At the GAM level, a (001)-oriented surface of tetragonal ZrTaSi (I4/mmm) (14.6 Å slab) (remark: doubtful) shows an average DOS within approximately ±0.2 eV of the Fermi level of 0.599 states/eV per atom.
At the DFT-r2SCAN level, a neutral indium-on-titanium antisite defect (next to 2 In and 10 Ti) in hexagonal Ti$_{5}$In (P$\bar{6}$2m) (supercell of 36 atoms) shows an average DOS within approximately ±0.4 eV of the Fermi level of 1.010 states/eV per atom.
At the DFT-HSE06 level, a (010) film of Al5P3As2 (about 8 Å thick ({110} on the underlying cubic axes)) shows a computed E$_{g}$ (direct) of 2.147 eV.
According to DFT-r2SCAN, P substituting for Sn (site 2 of 4) in Sn2GeSi2 (P1) (1 in 12) (remark: doubtful) has a substitutional energy of 0.4 eV.
According to AM05, Bi substituting for Te (next to 2 Ba and 2 La) in BaLa2Te4 (Cmcm) (1 in 16) (remark: doubtful: it includes the strain energy of another functional's geometry) has a substitutional energy of 2.5 eV.
At the DFT-PBEsol level, SrAg2SbAs (P4/nmm) shows a lowest optical-branch frequency at the BZ center (negative for an imaginary mode) of 23.70 1/cm.
According to DFT-HSE06, a (11$\bar{2}$0)-oriented surface of rhombohedral Li$_{4}$SrAs$_{2}$ (R$\bar{3}$m) (4.4 Å slab) has a mean nearest-neighbor separation of 2.540 angstrom, a film thickness (nucleus to nucleus) of 2.588 angstrom and a shortest nearest-neighbor distance of 2.420 angstrom.
At the MACE-MPA-0 (machine-learned potential) level, a neutral vacant titanium site (site 2 of 2) in monoclinic HfTi$_{2}$O$_{6}$ (Cm) (supercell size: 36 atoms, reference: pure elements) shows a formation energy E$_{f}$ of 12.1 eV.
According to DFT-HSE06, a (100)-oriented surface of monoclinic TlCuBiCl$_{6}$ (C2) (3.5 Å slab) has a mean nearest-neighbor separation of 2.441 angstrom, a film thickness (nucleus to nucleus) of 3.083 angstrom and a shortest nearest-neighbor distance of 2.210 angstrom.
According to DFT-PBEsol, a (0001) film of Sc2Ni6Si (about 11 Å thick (on the ordered crystal's own axes), with Pd for the outermost Ni) has a mean nearest-neighbor separation of 2.392 angstrom, a vertical distance between the top and bottom atoms of 9.028 angstrom and a nearest-neighbour distance from a substitution site to the rest of the slab of 2.402 angstrom.
At the DFT-HSE06 level, a neutral vacant scandium site (site 1 of 2) in monoclinic ordered Sc$_{0.5}$Al$_{0.5}$N (P2/m) (supercell of 24 atoms) (remark: doubtful: the moment doesn't fit the electron count, so bands are partly filled on this k-mesh) shows a computed widest DOS gap near the Fermi level E$_{F}$ of 1.131 eV, a computed energy separation between the highest filled and lowest empty states of 0.000 eV, a M$_{tot}$ per cell of 2.497 μ_B and a maximum site-projected spin moment of 0.331 μ_B.
At the r2SCAN+rVV10 level, a (100)-oriented surface of orthorhombic Ni$_{5}$Al$_{3}$ (Pbam) (9.9 Å slab) shows a surface energy per unit area of 2.7 J/m2.
According to DFT-PBEsol, germanium incorporated on the vanadium sublattice in scheelite-type yttrium orthovanadate (I4$_{1}$/a) (1 out of 4) has a M$_{tot}$ per cell of 1 μ_B and a maximum site-projected spin moment of 0.117 μ_B.
According to DFT-PBEsol, rhombohedral BaVO$_{3}$ (R$\bar{3}$m) (remark: doubtful) has a volume per atom of 12 Å³/atom.
At the DFT-PBEsol level, the (010) surface of CsRbIn2O2 (Cm) (3.6 Å film) (remark: doubtful: the cells may differ in a second way, such as a distortion that only some of them made, so their differences needn't come from the stated change) shows an EA of 1.3 eV.
At the DFT-PBEsol level, a (0001)-cut slab of Rh$_{2}$Co (approximately 13 Å thick, {111} in cubic notation, with iridium replacing the outermost rhodium) shows a net spin moment of 0.6 μB/atom.
At the DFT-PBEsol level, a (110)-oriented surface of triclinic Cs$_{3}$Te$_{2}$Se$_{2}$ (P$\bar{1}$) (4.4 Å slab) shows a surface energy per unit area of 0.2 J/m2.
At the DFT-r2SCAN level, orthorhombic Cu$_{2}$HgGeTe$_{2}$S$_{2}$ (Pmn2$_{1}$) shows a mixing energy relative to Cu$_{2}$HgGeS$_{4}$ and Cu$_{2}$HgGeTe$_{4}$ in the Pmn21 structure of 35.98 meV atom⁻¹.
According to DFT-PBEsol, a (110)-cut slab of Cs$_{2}$NaTiBr$_{6}$ (approx. thickness 8 Å, I instead of the outermost Br) has a net spin moment of 0.1 μB/atom.
At the DFT-HSE06 level, the (110) surface of RbKAuAs (Ama2) (4.9 Å film) (remark: doubtful: it includes the strain energy of another functional's geometry) shows a surface energy per unit area of 0.4 J/m2.
According to SG4, orthorhombic Y$_{2}$Ni$_{8}$SiGe (Immm) has a volume per atom of 13 Å³/atom.
At the DFT-HSE06 level, a (11$\bar{2}$0)-oriented surface of rhombohedral CaHgO$_{2}$ (R$\bar{3}$m) (3.6 Å slab) shows an EA of 2.1 eV.
At the SOGGA level, tetragonal RuPt$_{2}$NiAl$_{4}$ (I4/mmm) shows an average DOS within approximately ±0.4 eV of the Fermi level of 0.347 states/eV per atom.
According to PET-OMat-S (machine-learned potential), a (10$\bar{1}$0)-oriented surface of hexagonal InBiO$_{2}$ (P6$_{3}$/mmc) (5.8 Å slab) has a surface energy per unit area of 0.5 J/m2.